Within HSE06-D3(BJ) on r2SCAN+rVV10 geometries, an H-type MoS2/WS2 heterobilayer with AbA/CbC stacking (bottom/top) (atomic planes listed from the bottom, A/B/C for anions, layers strained to share one in-plane unit cell) (remark: not checked against measurements) is found to have a dipole potential step (upper vacuum relative to lower vacuum) of 21.7 mV.
an antiparallel bilayer of CdBr2 on InSe midway between AbbA BaC and AbbA CbA stacking (sites lettered from the bottom, anions in capitals, strained to a common lattice) was studied in rev-vdW-DF2 (remark: not checked against measurements), where its dipole potential step (upper vacuum relative to lower vacuum) equals 54.5 mV.
a 2 QL α-In2Se3 film (AcBbA BcCaB from bottom to top, four-coordinate sides face to face) (+2% equibiaxial strain, bottom-up stacking notation, uppercase anions) was studied in HSE06-D3(BJ) on r2SCAN+rVV10 geometries (remark: not checked against measurements; a layer's own planes slip at some shifts, so it may keep its form only by symmetry), where its dipole potential step (upper vacuum relative to lower vacuum) equals 12.8 mV.
Within rev-vdW-DF2, a parallel bilayer of CdI2-type CaCl2 on InSe midway between AbbA BcA and AbbA CaB stacking (atomic planes listed from the bottom, A/B/C for anions, layers strained to share one in-plane unit cell) (remark: not checked against measurements) is found to have a dipole potential step (upper vacuum relative to lower vacuum) of 90.5 mV.
Within HSE06-D3(BJ) on r2SCAN+rVV10 geometries, a parallel-stacked BN bilayer with the top-layer anions directly above the bottom-layer cations (-1% equibiaxial strain, bottom-up stacking notation, uppercase anions) (remark: not checked against measurements) is found to have a dipole potential step (upper vacuum relative to lower vacuum) of 103.7 mV.
Within HSE06-D3(BJ) on r2SCAN+rVV10 geometries, a 7-layer stack of WS2 in AbA BcB CaC AbA BcB CaC AbA stacking (sites lettered from the bottom, anions in capitals) (remark: not checked against measurements) is found to have a dipole potential step (upper vacuum relative to lower vacuum) of -294.8 mV and a P_2D (out of plane, positive upward) of -2.610 pC/m.
Within HSE06-D3(BJ) on r2SCAN+rVV10 geometries, a 5-layer stack of WSe2 in AbA CaC AcA BaB AbA stacking (bottom-up stacking notation, uppercase anions) (remark: not checked against measurements) is found to have a dipole potential step (upper vacuum relative to lower vacuum) of 90.6 mV and a P_2D (out of plane, positive upward) of 0.802 pC/m.
Within optB86b-vdW, the polar AbA BcB configuration of parallel bilayer MoSe2 (-1% equibiaxial strain, bottom-up stacking notation, uppercase anions) (remark: not checked against measurements) is found to have a dipole potential step (upper vacuum relative to lower vacuum) of -48.4 mV, an interlayer shear mode frequency in the rigid-layer approximation of 17.3 cm⁻¹, a rigid-layer compressional mode frequency of 28.9 cm⁻¹, a valence band splitting at the K point (top two bands) of 53 meV and a V_top − V_bottom (mean electrostatic potential at each layer's atoms) of -45.6 mV.
HfSe2 on ZrSe2 (antiparallel heterobilayer, AbC AcB stacking) (atomic planes listed from the bottom, A/B/C for anions, layers strained to share one in-plane unit cell) was studied in HSE06-D3(BJ) on r2SCAN+rVV10 geometries (remark: not checked against measurements), where its dipole potential step (upper vacuum relative to lower vacuum) equals 74.3 mV.
Within HSE06-D3(BJ) on r2SCAN+rVV10 geometries, a bilayer of MoSSe (S-Mo-Se from the bottom) on WSe2 midway between AbA BcB and AbA CaC stacking (atomic planes listed from the bottom, A/B/C for anions, layers strained to share one in-plane unit cell) (remark: not checked against measurements) is found to have a dipole potential step (upper vacuum relative to lower vacuum) of 696.4 mV.
a parallel bilayer of ZrS2 on GaSe in AbbA CaB stacking (sites lettered from the bottom, anions in capitals, strained to a common lattice) was studied in rev-vdW-DF2 (remark: not checked against measurements), where its dipole potential step (upper vacuum relative to lower vacuum) equals -4.3 mV, its interlayer shear mode frequency in the rigid-layer approximation equals 12.4 cm⁻¹ and its rigid-layer compressional mode frequency equals 31.2 cm⁻¹.
Within HSE06-D3(BJ) on r2SCAN+rVV10 geometries, an antiparallel bilayer of HfS2 in AbC AcB stacking (under a vertical pressure of 2 GPa, sites lettered from the bottom, anions in capitals) (remark: not checked against measurements) is found to have a dipole potential step (upper vacuum relative to lower vacuum) of 25.7 mV.
Within HSE06-D3(BJ) on r2SCAN+rVV10 geometries, a 3-layer stack of WSi2N4 in AbBcBbA BaAcAaB AbBcBbA stacking (bottom-up stacking notation, uppercase anions) (remark: not checked against measurements) is found to have a dipole potential step (upper vacuum relative to lower vacuum) of 0.0 mV and a P_2D (out of plane, positive upward) of 0.000 pC/m.
Within rev-vdW-DF2, an AbC BcA-stacked parallel SnS2-on-HfS2 heterobilayer (atomic planes listed from the bottom, A/B/C for anions, layers strained to share one in-plane unit cell) (remark: not checked against measurements) is found to have a dipole potential step (upper vacuum relative to lower vacuum) of -78.3 mV, an interlayer shear mode frequency in the rigid-layer approximation of 13.4 cm⁻¹ and a rigid-layer compressional mode frequency of 31.8 cm⁻¹.
a parallel bilayer of GaS on H-MoTe2 midway between AbA BccB and AbA CaaC stacking (atomic planes listed from the bottom, A/B/C for anions, layers strained to share one in-plane unit cell) was studied in HSE06-D3(BJ) on r2SCAN+rVV10 geometries (remark: not checked against measurements), where its dipole potential step (upper vacuum relative to lower vacuum) equals 35.1 mV.
a 0°-aligned PtSe2-on-ZrS2 heterobilayer in the AbC AbC registry (atomic planes listed from the bottom, A/B/C for anions, layers strained to share one in-plane unit cell) was studied in HSE06-D3(BJ) on r2SCAN+rVV10 geometries (remark: not checked against measurements), where its dipole potential step (upper vacuum relative to lower vacuum) equals -38.1 mV.
Within HSE06-D3(BJ) on r2SCAN+rVV10 geometries, a 5-layer stack of MoS2 in AbA CaC AcA BaB AbA stacking (bottom-up stacking notation, uppercase anions) (remark: not checked against measurements) is found to have a dipole potential step (upper vacuum relative to lower vacuum) of 102.7 mV and a P_2D (out of plane, positive upward) of 0.909 pC/m.
Within HSE06-D3(BJ) on r2SCAN+rVV10 geometries, an antiparallel bilayer of SnS2 on GaS midway between AbbA BaC and AbbA CbA stacking (atomic planes listed from the bottom, A/B/C for anions, layers strained to share one in-plane unit cell) (remark: not checked against measurements) is found to have a dipole potential step (upper vacuum relative to lower vacuum) of -8.8 mV.
Within HSE06-D3(BJ) on r2SCAN+rVV10 geometries, a stack of α-In2Se3-type Ga2Se3 (fourfold side up), α-In2Se3-type Ga2Se3 (fourfold side down) and α-In2Se3-type Ga2Se3 (fourfold side down) (bottom to top) in AcBbA BcCaB CaAbC stacking (bottom-up stacking notation, uppercase anions) (remark: not checked against measurements) is found to have a dipole potential step (upper vacuum relative to lower vacuum) of -1292.5 mV and a P_2D (out of plane, positive upward) of -11.444 pC/m.
a parallel bilayer of HfSe2 on GaSe in AbbA CaB stacking (sites lettered from the bottom, anions in capitals, strained to a common lattice) was studied in optB86b-vdW (remark: not checked against measurements), where its dipole potential step (upper vacuum relative to lower vacuum) equals 38.9 mV, its interlayer shear mode frequency in the rigid-layer approximation equals 10.7 cm⁻¹ and its rigid-layer compressional mode frequency equals 25.1 cm⁻¹.
monolayer WSSe (S-W-Se from bottom to top) on monolayer WSe2 with AbA BcB stacking (atomic planes listed from the bottom, A/B/C for anions, layers strained to share one in-plane unit cell) was studied in HSE06-D3(BJ) on r2SCAN+rVV10 geometries (remark: not checked against measurements), where its dipole potential step (upper vacuum relative to lower vacuum) equals 639.2 mV.
Within HSE06-D3(BJ) on r2SCAN+rVV10 geometries, a 4-layer stack of InSe in AbbA BccB CaaC AccA stacking (bottom-up stacking notation, uppercase anions) (remark: not checked against measurements) is found to have a dipole potential step (upper vacuum relative to lower vacuum) of 0.8 mV and a P_2D (out of plane, positive upward) of 0.007 pC/m.
Within HSE06-D3(BJ) on r2SCAN+rVV10 geometries, a stack of α-In2Se3-type In2S3 (fourfold side up), α-In2Se3-type In2S3 (fourfold side down) and α-In2Se3-type In2S3 (fourfold side up) (bottom to top) in AcBbA BcCaB CbAaC stacking (sites lettered from the bottom, anions in capitals) (remark: not checked against measurements) is found to have a dipole potential step (upper vacuum relative to lower vacuum) of 1706.7 mV and a P_2D (out of plane, positive upward) of 15.111 pC/m.
a bilayer of WSSe (S-W-Se from the bottom) on MoSSe (S-Mo-Se from the bottom) in AbA AcA stacking (sites lettered from the bottom, anions in capitals, strained to a common lattice) was studied in rev-vdW-DF2 (remark: not checked against measurements), where its dipole potential step (upper vacuum relative to lower vacuum) equals 1431.5 mV.